When Hg4SnS5 (R-3m, #166) is calculated with r2SCAN meta-GGA, the enthalpy of formation is -0.2 eV atom⁻¹.
We ran EAM (force field) on MoNi4 (R-3m, #166) (on the lattice of MoPd4) and found that its bulk modulus B is 67 GPa.